DFT results

1. C2O2Cl4 (P21/c, no. 14): DFT-HSE06 calculated smallest valence-to-conduction band separation at the same k-point 6.33 eV, calculated band gap with SOC 6.33 eV